{"compound": "ZrRh4Zn3", "space_group": "P4/mmm, no. 123", "method": "r2SCAN", "nearest neighbours (Rh–Zn) [Å]": 2.60, "nearest neighbours (Zr–Rh) [Å]": 2.69}
{"compound": "Cu2Au4ZnIn", "space_group": "R-3m, no. 166", "method": "r2SCAN", "energy of formation [eV per atom]": -0.13}
{"compound": "LiSrAl3N4", "space_group": "P-1", "method": "r2SCAN", "elastic constant (C45) [GPa]": 5.0, "elastic constant (C46) [GPa]": -1.8, "elastic constant (C56) [GPa]": -4.7}
{"compound": "Fe3Ni2Pt4", "space_group": "C2/m, no. 12", "method": "r2SCAN", "states at Fermi level with spin-orbit coupling [per eV per atom]": 0.60, "cohesive energy with spin-orbit coupling [eV/atom]": 5.09}
{"compound": "Mg4MnSe5", "space_group": "C2/m, no. 12", "method": "r2SCAN", "mean Bader basin volume (Mg) [Å³]": 6.1, "mean Bader basin volume (Mn) [Å³]": 12.5, "mean Bader basin volume (Se) [Å³]": 33.5}
{"compound": "Hf2Au", "space_group": "I4/mmm", "method": "r2SCAN", "absorption of a small sphere in water (400 to 700 nm) [μm²/μm³]": 13, "absorption of a small sphere in water (700 to 1350 nm) [μm²/μm³]": 5.0}
{"compound": "CaLa2Al", "space_group": "P4/mmm", "method": "r2SCAN", "mean Bader basin volume (Ca) [Å³]": 29.7, "mean Bader basin volume (La) [Å³]": 38.8, "mean Bader basin volume (Al) [Å³]": 33.1}
{"compound": "InSnF3", "space_group": "Cmcm", "method": "r2SCAN+rVV10", "volume [Å³ per atom]": 18.5}